(001)-oriented polar orthorhombic ZrO2 (space group Pca2_1) between short-circuited titanium-terminated TiN(111) electrodes, 6 cation layers, rock-salt TiN strained to match the film, abrupt interfaces, single domain, polarization referenced to cubic fluorite; r2SCAN+rVV10 (remark: not checked against measurements; the film is so thin that its interfaces distort its middle); out-of-plane electric field in the film (negative if it opposes the polarization): -2.4 MV/cm
short-circuited capacitor of tetragonal P4mm KNbO3(001) with TiC(001) electrodes, 17 cation planes thick, ending in NbO2, rock-salt TiC strained to fit the film, abrupt single-domain model; r2SCAN+rVV10 (remark: not checked against measurements; the electrode is strained by up to 8.1%; sensitive to the k-mesh; carriers spilled into the film in r2SCAN+rVV10, so barriers and fields reflect a pinned band edge, not the interface); out-of-plane electric field in the film (negative if it opposes the polarization): -1.0 MV/cm
ferroelectric orthorhombic (Pca2_1) Hf0.5Zr0.5O2(111) sandwiched between short-circuited Si-terminated CoSi2(111) electrodes, 6 cation planes across the film, ordered alloy configuration, misfit taken up by straining the fluorite-type CoSi2, abrupt single-domain approximation, P measured from cubic fluorite; LDA on r2SCAN+rVV10 geometries (remark: not checked against measurements); out-of-plane electric field in the film (negative if it opposes the polarization): 0.3 MV/cm
tetragonal P4mm KNbO3(001) ferroelectric capacitor with Pd(001) electrodes under short-circuit boundary conditions, monodomain ferroelectric of 16 cation planes, NbO2 facing the bottom electrode and KO the top, fcc Pd epitaxially strained to it, atomically sharp interfaces, up-polarized after the down state reversed spontaneously; RPBE on r2SCAN+rVV10 geometries (remark: not checked against measurements; carriers spilled into the film in r2SCAN+rVV10, so barriers and fields reflect a pinned band edge, not the interface); out-of-plane electric field in the film (negative if it opposes the polarization): 1.5 MV/cm
short-circuited V(110)/wurtzite AlN(0001)/V(110) capacitor, MFM stack with abrupt interfaces, single-domain FE of 8 cation layers, BCC vanadium strained to the FE lattice; PBEsol on r2SCAN+rVV10 geometries (remark: not checked against measurements); out-of-plane electric field in the film (negative if it opposes the polarization): 5.5 MV/cm
a shorted capacitor of polar (Pca21) HfO2 (111) between W-ended WN(0001) electrodes, 6 cation planes thick, NiAs-type WN strained to fit the film, abrupt single-domain model, polarization counted from cubic fluorite; PBEsol on r2SCAN+rVV10 geometries (remark: not checked against measurements; the electrode is strained by up to 5.0%); out-of-plane electric field in the film (negative if it opposes the polarization): 4.5 MV/cm
(001)-oriented polar orthorhombic HfO2 (space group Pca2_1) between short-circuited oxygen-terminated IrO2(100) electrodes, 8 cation planes thick, rutile IrO2 strained to fit the film, abrupt single-domain model, polarization counted from cubic fluorite; TASK on r2SCAN+rVV10 geometries (remark: not checked against measurements; the electrode is strained by up to 5.1%; the film became distorted at an interface); out-of-plane electric field in the film (negative if it opposes the polarization): -11.8 MV/cm
a shorted capacitor of wurtzite Al0.67Sc0.33N (0001) between Nb(110) electrodes, 8 cation planes thick, ordered alloy with zigzag chains of the rarer cation, bcc Nb strained to fit the film, abrupt single-domain model; RPBE on r2SCAN+rVV10 geometries (remark: not checked against measurements; the electrode is strained by up to 5.1%); out-of-plane electric field in the film (negative if it opposes the polarization): 0.5 MV/cm